Computed values

substitutional carbon (C_O) near the interface in an amorphous SiO2-on-InGaZnO4 stack, both layers amorphous, 6.4 Å into the amorphous InGaZnO4 from interface 2; r²SCAN (remark: one site in one model; a metastable level in HSE06; the glass itself may hold the carrier; includes a wider rearrangement of the stack; an unsure charge correction; the same calculation in HSE06 missed its lab check); ε(+3/+2) − E_VBM, a-InGaZnO4 1.14 eV
C substituting for O, with H added, near the a-Al2O3/a-InGaZnO4 interface, 3.5 Å into the amorphous InGaZnO4 from interface 2; r²SCAN (remark: one site in one model; one charge is only metastable; the glass itself may hold the carrier; includes a wider rearrangement of the stack; an unsure charge correction; the same calculation in HSE06 missed its lab check); ε(+3/+2) − E_VBM, a-InGaZnO4 1.91 eV